Simulation summary

[hybrid DFT (HSE06)] Ga2SeS, neutral Ga vacancy (next to 1 Ga, 2 S and 1 Se) in a sheet, 32-atom cell (remark: doubtful): ionization energy = 6.15 eV
[hybrid DFT (HSE06)] BaCrO4 [I41/amd], (100) surface, 11.7 Å film: ionization energy = 7.91 eV
[TASK] RaF2 [Fm-3m], (110) surface, 4.5 Å film: ionization energy = 6.81 eV
[HSE03] GaAl2BP4 [P3m1, #156], (11-20) slab, 9.2 Å thin film: ionization energy = 5.47 eV
[mTASK] cotunnite (PbCl2) [Pnma], (110) surface, 3.6 Å film: ionization energy = 6.92 eV
[HSE12] K2YO6I [Fm-3m, #225], (1 1 0) slab, 11.6 Å thin film: ionization energy = 6.86 eV
[vdW-DF-cx] HgZn4S3Se2 [Imm2, #44], (1 0 0) slab, 7.9 Å thin film: ionization energy = 5.67 eV
[hybrid DFT (HSE06)] BaCuBiTe3 [P21/m, #11], (0 1 0) slab, 13.2 Å thin film: ionization energy = 4.84 eV
[WC] Cs2TeI4 [I4/mmm, #139], (1 0 1) slab, 12.9 Å thin film: ionization energy = 4.88 eV
[DFT (r2SCAN)] scheelite-type CsTcO4, (0 0 1) slab, 10.4 Å thin film: ionization energy = 7.71 eV
[DFT (r2SCAN)] LaPtAs [I41md, #109], (1 1 0) slab, 5.9 Å thin film: ionization energy = 3.67 eV
[DFT (PBEsol)] RaSr2S3 [P-3m1, #164], (10-10) slab, 11.3 Å thin film: ionization energy = 3.39 eV